Computed values

Crystal & Symmetry & Case & Functional & Remark & Substitution energy [eV] \\
\hline
ZnSnBi2 & I-42d & Pb substituting for Sn, 1 in 8 & r2SCAN & - & 0.19 \\
Sc4InBiO & P21/m & Ta substituting for Sc (site 1 of 3), 1 in 16 & r2SCAN & - & 2.76 \\
full-Heusler AlCo₂Fe & - & tungsten substitutional on aluminum, substituted fraction x = 1/8 & HSE06 & doubtful: it includes the strain energy of another functional's geometry & 0.69 \\
KLi₂LuSb₂ & P3̄m1, trigonal & magnesium substitutional on lithium, substituted fraction x = 1/18 & rMS-RPBEl & doubtful: it includes the strain energy of another functional's geometry & 1.07 \\
Cr₅MgSe₈ & I4̄m2, tetragonal & sulfur substitutional on selenium (next to 4 Cr), substituted fraction x = 1/16 & PET-OMat-S (machine-learned potential) & - & -0.27 \\
Nb5Si3 & P63/mcm & Sb substituting for Nb (8-fold site), 1 in 20 & rev-vdW-DF2 & doubtful: it includes the strain energy of another functional's geometry & 3.79 \\
CoScSi₂Ti & C2/m, monoclinic & manganese substitutional on cobalt, substituted fraction x = 1/6 & LDA & doubtful: it includes the strain energy of another functional's geometry & 0.77 \\
In₄N₈ScY₃ & Cm, monoclinic & lead substitutional on indium (site 3 of 4), substituted fraction x = 1/8 & PBEsol & - & 1.81 \\
Ta2Ru3Co3 & P-4m2 & Zr substituting for Ta (next to 8 Co and 4 Ru), 1 in 8 & LDA & doubtful: it includes the strain energy of another functional's geometry & 0.27 \\
AlAsIn₃P₃ & R3m, rhombohedral & germanium substitutional on arsenic (next to 4 In), substituted fraction x = 1/6 & r2SCAN+D3(BJ) & - & 1.46 \\
tetragonal lead titanate & P4mm, tetragonal & silicon substitutional on lead, substituted fraction x = 1/8 & PET-OMat-S (machine-learned potential) & - & 0.01 \\
CrO₅P & Cc, monoclinic & molybdenum substitutional on chromium, substituted fraction x = 1/4 & WC & doubtful: it includes the strain energy of another functional's geometry & -0.84 \\
Pb₈SSe₆Te & Cmmm, orthorhombic & phosphorus substitutional on selenium (site 2 of 2), substituted fraction x = 1/12 & AM05 & doubtful: it includes the strain energy of another functional's geometry & 1.95 \\
AlCuPdZn & P4mm, tetragonal & gallium substitutional on zinc, substituted fraction x = 1/8 & PBEsol & - & -0.03 \\
WPt6Ag & P4/mmm & Mg substituting for Ag, 1 in 4 & r2SCAN+SOC & - & -2.30 \\
ScPtGe & Pnma & Zn substituting for Pt, 1 in 8 & r2SCAN & - & 1.80 \\
Ag3PSe4 & Pmn21 & Sb substituting for Se (site 1 of 3), 1 in 16 & PET-OMat-S (machine-learned potential) & - & 1.05 \\
stannite-type copper zinc germanium sulfide & - & iridium substitutional on copper, substituted fraction x = 1/8 & AM05 & doubtful: it includes the strain energy of another functional's geometry & 2.64 \\
Ga₂MgN₄Si & I4̄2m, tetragonal & cadmium substitutional on gallium, substituted fraction x = 1/10 & r2SCAN & - & 3.91 \\
Mo₄Nb₃ & R3̄, rhombohedral & tungsten substitutional on niobium, substituted fraction x = 1/12 & rMS-RPBEl & doubtful: it includes the strain energy of another functional's geometry & 0.09 \\
As₄B₂In₃Sb & P1, triclinic & selenium substitutional on arsenic (site 2 of 4), substituted fraction x = 1/16 & PBEsol & doubtful & -0.24 \\
Hf₅Si₃ & P6₃/mcm, hexagonal & indium substitutional on silicon, substituted fraction x = 1/12 & PET-OMat-S (machine-learned potential) & - & 1.98 \\
Cs₂Hg₃S₈Sn₂ & P1̄, triclinic & gallium substitutional on mercury (3-fold site), substituted fraction x = 1/6 & PBEsol & - & -0.53 \\
Cr₃Se₅Tl & P1̄, triclinic & manganese substitutional on chromium (site 3 of 4), substituted fraction x = 1/12 & LDA & doubtful: it includes the strain energy of another functional's geometry & 0.14 \\